DFT results

formula, space group, case, functional, remark, result
IrSr2H5, I4mm, -, LDA, -, lowest ω_opt(Γ) (< 0 if imaginary) 116.2 cm-1
Hg4MgS5, P3m1, "P3m1 site ordering, fraction of unlike pairs = 20%", PBEsol, -, calculated bandgap energy 0.0 eV
CoNi, Pm-3m, -, MEAM (force field), -, volume 11 Å^3/atom
Ni2Co3RuTa2, Cmmm, -, vdW-DF-cx, -, magnetization M 0.2 Bohr magnetons per atom
BiLa2Te, Cmme, -, HSEsol, doubtful: it includes the strain energy of another functional's geometry, energy relative to the ordered I41/amd structure 2.383 meV per atom
RhTa, Pm-3m, -, r²SCAN, doubtful: two programs disagree under PBEsol, optical reflectance for 589 nm light 40.73 %; extinction coefficient at 589 nm 1.912; refractive index at 193 nm 1.464; extinction coefficient at 193 nm 3.059
A15 Mo3Pt, Pm-3n, -, vdW-DF3-opt1, -, DOS within ~0.2 eV of E_F 0.914 states/eV per atom
FrK2NbO4, I-42m, -, PBEsol, without LO-TO splitting, highest optical phonon frequency at Γ 797 cm-1
PbN3Br, P21/m, at the lattice parameters of PbN3Cl, evGW0@PBEsol, -, calculated minimum direct band gap 4.224 eV; median optical excitation energy 6.714 eV
Ir3MoSc4, I4/mmm, -, PBEsol+SOC, doubtful, highest spin magnetic moment among all atomic sites 0.440 Bohr magnetons
Cr3Zr4C2N5, R3m, -, SevenNet-0 (machine-learned potential), -, E_form -0.9 eV/atom
ZrHfB4, P6/mmm, ε_biax = -1% in the (10-10) plane, HISS, -, calculated bandgap energy 0.0 eV